DFT results

Calculations on a (010) slab of Mo3Nb2Ta (space group Amm2) (6.4 Å thick layer) with r2SCAN yield an electron work function of 3.74 eV.
Calculations on a (10-10) slab of GaIr3Hf3Ge2 (space group P-62m) (22.5 Å thick layer) with HSEsol yield an electron work function of 4.21 eV.
With r2SCAN, we obtain for a (110) slab of InNb8 (space group I4/mmm) (20.8 Å thick layer) an electron work function of 4.54 eV.
Calculations on a (110) slab of AlIrZrMg (space group F-43m) (6.8 Å thick layer) with PBEsol yield an electron work function of 3.83 eV.
With HSEsol, we obtain for a (111) slab of Ir6Zr2B (space group Fm-3m) (13.9 Å thick layer) an electron work function of 5.44 eV.
With HSE06, we obtain for the (110) surface of FeIr2Rh (space group Pmm2) (6.5 Å film) (remark: not the ground state; doubtful) an electron work function of 5.03 eV.
With r2SCAN, we obtain for a (11-20) slab of BiIn2NiPd (space group P3m1) (4.5 Å thick layer) an electron work function of 4.28 eV.
With LDA, we obtain for a (110) film of Ti2TaBi (about 12 Å thick, with Sb for the outermost Bi) an electron work function of 4.15 eV.